DFT results

MACE-MPA-0 (machine-learned potential) gives orthorhombic Cd₃AuSr₂ [Imm2] (remark: without LO-TO splitting) an ω_max(Γ) of 119 cm⁻¹. TM predicts that MnCr2SnSe6 [R3] has an average DOS within approximately ±0.2 eV of the Fermi level of 0.262 states/eV per atom, a degree of spin polarisation around E_F of 39.75 % and a largest local spin magnetic moment μ_spin of 4.195 Bohr magnetons. PET-OMat-S (machine-learned potential) gives ZrIrCo [Imma] (remark: without LO-TO splitting) an ω_max(Γ) of 288 cm⁻¹. HSE06 predicts that Mg10N4SeS3 [P1] has a mean atomic volume of 15.1 Å^3/atom. GFN1-xTB (tight binding) predicts that cubic Ir₇Ru [Fm3̄m] has a lowest ω_opt(Γ) (< 0 if imaginary) of 86.53 cm⁻¹. MACE-MPA-0 (machine-learned potential) predicts that monoclinic ZrHf₂Ca₂O₈ [C2/m] has a mean atomic volume of 14.5 Å^3/atom. LDA predicts that monoclinic C₁₈H₈N₄Te₂ [C2/m] (+2% biaxial strain parallel to (001)) has an average DOS within approximately ±0.4 eV of the Fermi level of 0.162 states/eV per atom. PET-OMat-S (machine-learned potential) predicts that rhombohedral SnPb₄Se₂Te₃ [R3̄m] has a lowest ω_opt(Γ) (< 0 if imaginary) of -30.97 cm⁻¹. r2SCAN+D3(BJ) predicts that As2S3 [Pnma] (on the lattice of As2Se3) has a mean nearest-neighbour distance of 2.282 Å and a mean radius of the first coordination shell around the sulfur site of 2.404 Å. optB86b-vdW predicts that monoclinic SiO₂ [P2₁/c] has a calculated energy gap of 5.50 eV. When SiO2 (phase not stated) is measured, the band gap is 9.0 eV (indirect). optB88-vdW predicts that trigonal ordered In₀.₅Ga₀.₅Bi [P3m1] has a ΔE_f of 0.04 eV atom⁻¹. HSE06 gives orthorhombic ordered Ga₀.₇₅Al₀.₂₅P₀.₅As₀.₅ [Fmm2] (+1.5% biaxial strain in (100), no Poisson relaxation) a mean nearest-neighbour distance of 2.418 Å, a shortest P–neighbor distance in the first coordination shell of 2.403 Å and a largest P–ligand distance in the first coordination shell of 2.416 Å.